Simulation summary

compound  theory  remark  result  experiment
orthorhombic Gd3NbO7 (100)/orthorhombic Sc2S3 (001) heterointerface  r2SCAN+rVV10 with HSE06 band edges  4f levels left out  valence offset (film less substrate) -1.71 eV; conduction offset (film less substrate) 0.61 eV  -
I-42d CdSnAs2(100) on I-42d MgGeAs2(001)  r2SCAN+rVV10 with HSE06 band edges  not checked against measurements  valence offset (film less substrate) 0.29 eV  -
tetragonal AgInS2 (101)/tetragonal CdGeAs2 (101) heterointerface, lattice match 2  DFT-HSE06  this method missed its lab check  valence offset (film less substrate) -0.32 eV; conduction offset (film less substrate) 0.68 eV  -
Pnma MoO3(100) on Pnnm FeSe2(101)  r2SCAN+rVV10 with HSE06 band edges  -  valence offset (film less substrate) -2.04 eV; conduction offset (film less substrate) -0.39 eV  -
InSe (0001) [P6_3/mmc]/monoclinic BiSe2 (10-1) heterointerface  r2SCAN+rVV10 with HSE06 band edges  -  valence offset (film less substrate) -0.26 eV; conduction offset (film less substrate) 0.16 eV  -
Pbcn Rh2S3(100) on Imma Zn2SnO4(001) [spinel (100)]  r2SCAN+rVV10 with HSE06 band edges  -  valence offset (film less substrate) 1.30 eV; conduction offset (film less substrate) -0.38 eV  -
tetragonal BaAu2O4 (100)/enargite-type Cu3PSe4 (110) heterointerface  r2SCAN+rVV10 with HSE06 band edges  -  valence offset (film less substrate) -1.69 eV; conduction offset (film less substrate) 0.24 eV  -
P-3m1 TiS2(0001) on P3121 GeO2(10-10)  r2SCAN+rVV10 with HSE06 band edges  -  valence offset (film less substrate) 3.64 eV; conduction offset (film less substrate) -1.18 eV  -
rhombohedral GeTe (11-20)/orthorhombic Ca2Si (011) heterointerface  r2SCAN+rVV10 with HSE06 band edges  this method missed its lab check  valence offset (film less substrate) 0.25 eV; conduction offset (film less substrate) 0.18 eV  -
cubic PbS (110)/cubic antiperovskite K3AuO (110) heterointerface  r2SCAN+rVV10 with HSE06 band edges  this method missed its lab check  valence offset (film less substrate) 0.17 eV; conduction offset (film less substrate) -0.94 eV  -
SiO2 (100) [P4_12_12]/pyrite-type PtAs2 (110) heterointerface  r2SCAN+rVV10 with HSE06 band edges  -  valence offset (film less substrate) -3.51 eV; conduction offset (film less substrate) 3.40 eV  -
orthorhombic SnS (100)/tetragonal AlInAs2 (100) [zincblende (110)] heterointerface  r2SCAN+rVV10 with HSE06 band edges  this method missed its lab check  valence offset (film less substrate) -0.18 eV; conduction offset (film less substrate) -0.45 eV  -
monoclinic Al2O3 (100)/cubic C (100) heterointerface  r2SCAN+rVV10 with HSE06 band edges  -  valence offset (film less substrate) -1.57 eV; conduction offset (film less substrate) -0.23 eV  the interface of C with Al2O3 (amorphous): valence band offset 3.28 eV (C's edge is the higher, ALD film on H-terminated polycrystalline diamond, XPS), conduction band offset 1.78 eV (C's edge is the higher, from valence offset and gaps; ALD film on H-terminated diamond, XPS)
Fd-3m Ge(100) on F-43m BN(100)  r2SCAN+rVV10 with HSE06 band edges  -  valence offset (film less substrate) 1.75 eV; conduction offset (film less substrate) -3.37 eV  -
C2/m BiSe2(10-1) on P3121 Te(10-10)  r2SCAN+rVV10 with HSE06 band edges  -  valence offset (film less substrate) -0.59 eV; conduction offset (film less substrate) -0.24 eV  -
hexagonal BeO (10-10)/tetragonal Bi2OS2 (001) heterointerface  r2SCAN+rVV10 with HSE06 band edges  -  valence offset (film less substrate) -2.94 eV; conduction offset (film less substrate) 5.99 eV  -